* triclinic C24H26N6O4 (No. 2): HSE06 hybrid DFT calculated E_gap 4.0 eV
* tetragonal SnScY (No. 129): r2SCAN meta-GGA atomic volume 26 Å^3/atom
* tetragonal CoZrGe (No. 129): r2SCAN meta-GGA Zr atomic magnetic moment μ(Zr) -0.03 μ_B, Co atomic magnetic moment μ(Co) 0.97 μ_B
* tetragonal PtNiCo2 (No. 119): r2SCAN meta-GGA d_NN(Co–Co) 2.55 Å, shortest Co–Ni distance 2.55 Å, shortest Co–Pt distance 2.55 Å
* monoclinic Pd4Ti2ZrSb4 (No. 6): r2SCAN meta-GGA (remark: metallic, and in good metals electrons carry most of the heat) bulk modulus divided by modulus of rigidity 2.91, longitudinal sound velocity 4.42 km/s, shear wave velocity 2.15 km/s, mean sound velocity v_m 2.41 km/s, T_Debye 265 K, κ_ph,min 0.66 W m⁻¹ K⁻¹
* Ag2PbSnF8 (P2/m): r2SCAN meta-GGA calculated E_gap 2.3 eV
* monoclinic Al2Y2Ge3 (No. 12): r2SCAN meta-GGA G-modulus 35.6 GPa, E-modulus 92.5 GPa, Poisson's ratio 0.30, mass density 5.01 g/cm^3, bulk modulus B 75.1 GPa, A^U 1.1
* tetragonal Al3GaAu4La2 (No. 115): r2SCAN meta-GGA ε_2^inter(0.5 eV) 56, ε_2^inter(0.75 eV) 33, ε_2^inter(1 eV) 32, ε_2^inter(1.25 eV) 26, ε_2^inter(1.5 eV) 18, ε_2^inter(2 eV) 15
* monoclinic Ca4Mg[B4O6(OH)6](CO3)2 (No. 12): r2SCAN+rVV10 electron effective mass along the b axis 1.3 m_0, electron effective mass at 2° from the c axis 1.3 m_0, electron effective mass m* along a direction tilted 2° from the reciprocal axis a* 8.2 m_0
* Sc5In2Bi (I4/mcm): r2SCAN meta-GGA N(E_F) including spin-orbit coupling 0.69 per eV per atom
* triclinic UHgTl2Br6 (No. 1): r2SCAN+U convex hull distance ΔE_hull 69 meV/atom, mass density 5.28 g/cm^3
* VNiPt4 (Cmmm): r2SCAN meta-GGA enthalpy of formation -0.4 eV per atom
* tetragonal MnTa8 (No. 139): r2SCAN meta-GGA Re ε_r at 633 nm wavelength -4.8, ε″(633 nm) 15
* trigonal VHgCl2 (No. 164): r2SCAN+U+rVV10 electron density-of-states effective mass 0.92 m_0, effective density of states in the conduction band at 300 K 2.2e+19 per cm³, energy of the next same-spin conduction band above the lowest conduction band 0.00 eV, m_h* 0.70 m_0, hole DOS mass m_dh 1.8 m_0, effective density of states in the valence band at 300 K 6.1e+19 per cm³
* rhombohedral RhDySr3O6 (No. 167): r2SCAN meta-GGA average Bader charge of Sr 1.58 e, average Bader charge of Dy 2.04 e, average Bader charge of Rh 1.18 e, average Bader charge of O -1.33 e
* tetragonal Ga2Cu2Ba (No. 139): r2SCAN meta-GGA bandwidth of hyperbolic dispersion 0.00 eV, average interband ε₂ between 800 and 2500 nm 21